Simulation summary

Pt6GaGe [I-42m] | DFT-r2SCAN | formation energy from the elements: -0.40 eV per atom
Ra3Al2Ge2 [Immm] | DFT-r2SCAN | formation energy from the elements: -0.45 eV per atom
Cr2Ni6Pt [C2/m] | DFT-r2SCAN | formation energy from the elements: -0.03 eV per atom
TaNiSe5 [Cmcm] | r2SCAN+rVV10 | formation energy from the elements: -0.58 eV per atom